DFT results

Q: What does r2SCAN shifted to the HSE06 gap + spin-orbit coupling give for Ba2Bi2Se5 (space group P-3m1)?
A: The refractive index in the long-wavelength limit is 3.38, the high-frequency relative permittivity is 11.4, the real refractive index (589 nm) is 3.75, the long-wavelength birefringence is 0.461, the 589 nm birefringence is 0.213 and the photon energy hν at the 1 per micron onset of direct absorption is 0.57 eV.

Q: What does r2SCAN shifted to the HSE06 gap give for TlCoNbSe3 (space group P21/m)?
A: The refractive index in the long-wavelength limit is 3.64, the high-frequency relative permittivity is 13.2, the real refractive index (589 nm) is 3.83, the long-wavelength birefringence is 0.560, the 589 nm birefringence is 0.859 and the photon energy hν at the 1 per micron onset of direct absorption is 0.93 eV.

Task: estimate the r2SCAN+rVV10 shifted to the HSE06 gap result for Tl4Pu3TiS8 (space group #166).
Answer: refractive index in the long-wavelength limit 2.77, high-frequency relative permittivity 7.67, real refractive index (589 nm) 3.77, long-wavelength birefringence 0.165, 589 nm birefringence 0.979 and photon energy hν at the 1 per micron onset of direct absorption 1.95 eV

Task: estimate the r2SCAN+rVV10 shifted to the HSE06 gap result for NiPSe3 (nickel phosphorus triselenide) (space group #12).
Answer: refractive index in the long-wavelength limit 2.96, high-frequency relative permittivity 8.75, real refractive index (589 nm) 3.43, long-wavelength birefringence 0.665, 589 nm birefringence 1.040 and photon energy hν at the 1 per micron onset of direct absorption 2.44 eV

Q: What does r2SCAN shifted to the HSE06 gap give for ScTaPd2Sn2 (space group #31)?
A: The refractive index in the long-wavelength limit is 4.34, the high-frequency relative permittivity is 18.8, the real refractive index (589 nm) is 5.53, the long-wavelength birefringence is 0.034, the 589 nm birefringence is 0.176 and the photon energy hν at the 1 per micron onset of direct absorption is 1.27 eV.

Q: What does r2SCAN+U shifted to the HSE06 gap give for Fe10O9F11 (space group #1)?
A: The refractive index in the long-wavelength limit is 2.02, the high-frequency relative permittivity is 4.07, the real refractive index (589 nm) is 2.12, the long-wavelength birefringence is 0.191, the 589 nm birefringence is 0.188 and the photon energy hν at the 1 per micron onset of direct absorption is 1.74 eV.

Task: estimate the r2SCAN shifted to the HSE06 gap result for MoN2 (molybdenum dinitride) (space group #187).
Answer: refractive index in the long-wavelength limit 3.71, high-frequency relative permittivity 13.8, real refractive index (589 nm) 4.30, long-wavelength birefringence 0.171, 589 nm birefringence 0.484 and photon energy hν at the 1 per micron onset of direct absorption 1.86 eV

Task: estimate the r2SCAN+U shifted to the HSE06 gap result for Fr2CeCuCl6 (space group #225).
Answer: refractive index in the long-wavelength limit 1.75, high-frequency relative permittivity 3.06, real refractive index (589 nm) 1.78, V-number 35, photon energy hν at the 1 per micron onset of direct absorption 4.00 eV and calculated offset of the absorption onset above the band gap 0.07 eV

Task: estimate the r2SCAN shifted to the HSE06 gap + spin-orbit coupling result for SrBiS2F (space group P4/nmm).
Answer: refractive index in the long-wavelength limit 3.64, high-frequency relative permittivity 13.3, real refractive index (589 nm) 3.90, long-wavelength birefringence 1.503, 589 nm birefringence 1.494 and photon energy hν at the 1 per micron onset of direct absorption 0.71 eV

Q: What does r2SCAN+rVV10 shifted to the HSE06 gap give for CsLiNpCl6 (space group #163)?
A: The refractive index in the long-wavelength limit is 1.64, the high-frequency relative permittivity is 2.68, the real refractive index (589 nm) is 1.66, the long-wavelength birefringence is 0.006, the 589 nm birefringence is 0.008 and the V-number is 37.

Task: estimate the r2SCAN+rVV10 shifted to the HSE06 gap result for K2TaI2Br4 (space group P-1).
Answer: refractive index in the long-wavelength limit 2.06, high-frequency relative permittivity 4.25, real refractive index (589 nm) 2.06, long-wavelength birefringence 0.125, 589 nm birefringence 0.162 and photon energy hν at the 1 per micron onset of direct absorption 1.34 eV

Task: estimate the r2SCAN+U shifted to the HSE06 gap result for RaFeAtO6 (space group #149).
Answer: refractive index in the long-wavelength limit 2.00, high-frequency relative permittivity 4.01, real refractive index (589 nm) 2.13, long-wavelength birefringence 0.103, 589 nm birefringence 0.158 and photon energy hν at the 1 per micron onset of direct absorption 2.32 eV

Q: What does r2SCAN+rVV10 shifted to the HSE06 gap give for Ba6P2NBr3 (space group C2/m)?
A: The refractive index in the long-wavelength limit is 2.28, the high-frequency relative permittivity is 5.22, the real refractive index (589 nm) is 2.65, the long-wavelength birefringence is 0.043, the 589 nm birefringence is 0.177 and the photon energy hν at the 1 per micron onset of direct absorption is 2.02 eV.

Q: What does r2SCAN shifted to the HSE06 gap give for LaRh2O6 (space group #162)?
A: The refractive index in the long-wavelength limit is 4.46, the high-frequency relative permittivity is 19.9, the real refractive index (589 nm) is 2.06, the long-wavelength birefringence is 1.709, the 589 nm birefringence is 0.555 and the photon energy hν at the 1 per micron onset of direct absorption is 0.60 eV.

Task: estimate the r2SCAN+rVV10 shifted to the HSE06 gap result for elpasolite Cs2NaScBr6 (space group #225).
Answer: refractive index in the long-wavelength limit 1.80, high-frequency relative permittivity 3.23, real refractive index (589 nm) 1.84, V-number 27, photon energy hν at the 1 per micron onset of direct absorption 4.66 eV and calculated offset of the absorption onset above the band gap 0.12 eV

Task: estimate the r2SCAN+U shifted to the HSE06 gap result for Li3WO4 (space group #2).
Answer: refractive index in the long-wavelength limit 2.24, high-frequency relative permittivity 5.00, real refractive index (589 nm) 2.48, long-wavelength birefringence 0.522, 589 nm birefringence 0.868 and photon energy hν at the 1 per micron onset of direct absorption 2.12 eV

Q: What does r2SCAN shifted to the HSE06 gap + spin-orbit coupling give for Bi4Cu4S9 (space group #62)?
A: The refractive index in the long-wavelength limit is 3.68, the high-frequency relative permittivity is 13.6, the real refractive index (589 nm) is 4.31, the long-wavelength birefringence is 0.300, the 589 nm birefringence is 0.302 and the photon energy hν at the 1 per micron onset of direct absorption is 1.19 eV.

Task: estimate the r2SCAN+rVV10 shifted to the HSE06 gap result for UHCl6 (space group P-1).
Answer: refractive index in the long-wavelength limit 1.83, high-frequency relative permittivity 3.34, real refractive index (589 nm) 1.87, long-wavelength birefringence 0.197, 589 nm birefringence 0.213 and V-number 29

Q: What does r2SCAN+rVV10 shifted to the HSE06 gap give for KSmSe2 (space group R-3m)?
A: The refractive index in the long-wavelength limit is 2.29, the high-frequency relative permittivity is 5.22, the real refractive index (589 nm) is 2.44, the long-wavelength birefringence is 0.132, the 589 nm birefringence is 0.183 and the V-number is 11.

Task: estimate the r2SCAN shifted to the HSE06 gap result for Na2EuIO6 (space group #14).
Answer: refractive index in the long-wavelength limit 1.81, high-frequency relative permittivity 3.28, real refractive index (589 nm) 1.86, long-wavelength birefringence 0.040, 589 nm birefringence 0.054 and V-number 19

Task: estimate the r2SCAN+rVV10 shifted to the HSE06 gap result for Pu2OSeBr2 (space group Pmc21).
Answer: refractive index in the long-wavelength limit 2.32, high-frequency relative permittivity 5.40, real refractive index (589 nm) 2.79, long-wavelength birefringence 0.176, 589 nm birefringence 0.733 and photon energy hν at the 1 per micron onset of direct absorption 1.94 eV

Task: estimate the r2SCAN shifted to the HSE06 gap result for argyrodite-type Cu7PS6 (space group #198).
Answer: refractive index in the long-wavelength limit 2.86, high-frequency relative permittivity 8.18, real refractive index (589 nm) 3.15, photon energy hν at the 1 per micron onset of direct absorption 2.50 eV, calculated offset of the absorption onset above the band gap 0.59 eV and photon energy hν at the 10 per micron onset of direct absorption 3.06 eV

Task: estimate the r2SCAN+rVV10 shifted to the HSE06 gap result for RhSiTe3 (space group #148).
Answer: refractive index in the long-wavelength limit 3.77, high-frequency relative permittivity 14.2, real refractive index (589 nm) 4.29, long-wavelength birefringence 0.455, 589 nm birefringence 1.305 and photon energy hν at the 1 per micron onset of direct absorption 1.40 eV

Q: What does r2SCAN+rVV10 shifted to the HSE06 gap give for Cs2CdPH (space group #11)?
A: The refractive index in the long-wavelength limit is 2.31, the high-frequency relative permittivity is 5.33, the real refractive index (589 nm) is 2.67, the long-wavelength birefringence is 0.368, the 589 nm birefringence is 0.684 and the photon energy hν at the 1 per micron onset of direct absorption is 2.37 eV.

Task: estimate the r2SCAN shifted to the HSE06 gap result for KLiBaH4 (space group Cmcm).
Answer: refractive index in the long-wavelength limit 1.83, high-frequency relative permittivity 3.34, real refractive index (589 nm) 1.89, long-wavelength birefringence 0.022, 589 nm birefringence 0.026 and V-number 19

Task: estimate the r2SCAN+rVV10 shifted to the HSE06 gap result for C28H30N4O14S2 (space group #2).
Answer: refractive index in the long-wavelength limit 1.73, high-frequency relative permittivity 3.00, real refractive index (589 nm) 1.77, long-wavelength birefringence 0.274, 589 nm birefringence 0.311 and V-number 24

Task: estimate the r2SCAN+rVV10 shifted to the HSE06 gap result for C12H24HgI2O6 (space group #12).
Answer: refractive index in the long-wavelength limit 1.72, high-frequency relative permittivity 2.97, real refractive index (589 nm) 1.76, long-wavelength birefringence 0.166, 589 nm birefringence 0.201 and V-number 29

Task: estimate the r2SCAN shifted to the HSE06 gap result for AcScGeO5 (space group C2/c).
Answer: refractive index in the long-wavelength limit 1.89, high-frequency relative permittivity 3.56, real refractive index (589 nm) 1.92, long-wavelength birefringence 0.074, 589 nm birefringence 0.080 and V-number 46

Task: estimate the r2SCAN shifted to the HSE06 gap + spin-orbit coupling result for NaTl5I6 (space group #12).
Answer: refractive index in the long-wavelength limit 2.38, high-frequency relative permittivity 5.68, real refractive index (589 nm) 2.62, long-wavelength birefringence 0.020, 589 nm birefringence 0.031 and photon energy hν at the 1 per micron onset of direct absorption 2.61 eV

Q: What does r2SCAN+U+rVV10 shifted to the HSE06 gap give for Cs2SrCrCl6 (space group #139)?
A: The refractive index in the long-wavelength limit is 1.66, the high-frequency relative permittivity is 2.77, the real refractive index (589 nm) is 1.68, the long-wavelength birefringence is 0.020, the 589 nm birefringence is 0.023 and the V-number is 46.

Q: What does r2SCAN shifted to the HSE06 gap give for alpha-ytterbium dihydride?
A: The refractive index in the long-wavelength limit is 2.83, the high-frequency relative permittivity is 8.01, the real refractive index (589 nm) is 3.97, the long-wavelength birefringence is 0.080, the 589 nm birefringence is 0.270 and the photon energy hν at the 1 per micron onset of direct absorption is 1.93 eV.

Q: What does r2SCAN+rVV10 shifted to the HSE06 gap give for RbAgSe3 (space group #15)?
A: The refractive index in the long-wavelength limit is 2.80, the high-frequency relative permittivity is 7.83, the real refractive index (589 nm) is 3.32, the long-wavelength birefringence is 1.050, the 589 nm birefringence is 1.880 and the photon energy hν at the 1 per micron onset of direct absorption is 1.71 eV.